First-principles data

Ru(CH3)Cl3(a) → RuCl3(a) + CH3(a) on the ruthenium (0001) surface; harmonic transition-state theory on rev-vdW-DF2 (remark: this method missed its lab check on barriers; further bonds break past the saddle); log10 of the forward rate constant in s⁻¹ at 200 °C: 8.7; log10 of the forward rate constant in s⁻¹ at 300 °C: 9.5; log10 of the forward rate constant in s⁻¹ at 400 °C: 10.1; log10(k_rev/s⁻¹) at 300 °C, per site at unit coverages: 8.7
the reaction NH3* → NH2* + H* on Mo(110) precovered with 2.3 (Cp) per nm², 1.75 nm² cell; harmonic transition-state theory on RPBE//rev-vdW-DF2; log10 of the forward rate constant in s⁻¹ at 200 °C: 6.1; log10 of the forward rate constant in s⁻¹ at 300 °C: 7.2; log10 of the forward rate constant in s⁻¹ at 400 °C: 8.0; log10(k_rev/s⁻¹) at 300 °C, per site at unit coverages: -0.4